DFT results

Calculations on the first intermediate in the aqueous cleavage of the Sn-O bond of Sn(OH)3-OGa(OH)2(H2O) (a cluster model of an oxide of In, Ga, Zn or Sn, such as IGZO or ITO) by H2O2 (keeping its O-O bond) (3 further explicit waters, etchant at 1 mol/L, a path on which the metal first binds the new group; at this point: with the bond whole and a new group other than water on the metal) with ωB97M-V/SMD//B3LYP-D4 yield a Sn-O Wiberg bond order (bond to the leaving group) of 0.66, an intrinsic atomic orbital charge on the central Sn of 1.95 e and an intrinsic atomic orbital charge on the leaving O of -1.00 e. Calculations on the third transition state in the aqueous cleavage of the Sn-O bond of Sn(OH)3-OSn(OH)3 (a cluster model of SnO2) by oxalic acid (3 further explicit waters, etchant at 1 mol/L, a path on which the metal first binds the new group; at this point: Sn-O forms) with ωB97M-V/SMD//B3LYP-D4 yield a Sn-O Wiberg bond order (bond to the leaving group) of 0.43, an intrinsic atomic orbital charge on the central Sn of 2.00 e and an intrinsic atomic orbital charge on the leaving O of -0.85 e. Calculations on the first transition state in the aqueous cleavage of the Sn-O bond of Sn(OH)3-OSn(OH)2CH3 (a cluster model of a tin-oxo resist) by H3PO4 (3 further explicit waters, etchant at 1 mol/L, a path on which the metal first binds the new group; at this point: Sn-O forms) with ωB97M-V/SMD//B3LYP-D4 yield a Sn-O Wiberg bond order (bond to the leaving group) of 0.35, an intrinsic atomic orbital charge on the central Sn of 1.96 e, an intrinsic atomic orbital charge on the leaving O of -0.85 e and a Sn-O Wiberg bond order (forming bond) of 0.06. Calculations on the first transition state in the aqueous cleavage of the Sn-O bond of Sn(OH)3-OSn(OH)3 (a cluster model of SnO2) by H2SO4 (3 further explicit waters, etchant at 1 mol/L, its parts already together, a path on which the metal first binds the new group; at this point: Sn-O forms) with ωB97M-V/SMD//B3LYP-D4 yield a Sn-O Wiberg bond order (bond to the leaving group) of 0.43, an intrinsic atomic orbital charge on the central Sn of 2.00 e, an intrinsic atomic orbital charge on the leaving O of -0.86 e and a Sn-O Wiberg bond order (forming bond) of 0.05. Calculations on the third intermediate in the aqueous cleavage of the Sn-O bond of Sn(OH)3-OSi(OH)3 (a cluster model of a silicate of Sn) by HF2⁻ (3 further explicit waters, etchant at 1 mol/L, a path on which the metal first binds the new group; at this point: with the bond whole and a new group other than water on the metal) with ωB97M-V/SMD//B3LYP-D4 yield a Sn-O Wiberg bond order (bond to the leaving group) of 0.28, an intrinsic atomic orbital charge on the central Sn of 2.01 e and an intrinsic atomic orbital charge on the leaving O of -0.88 e.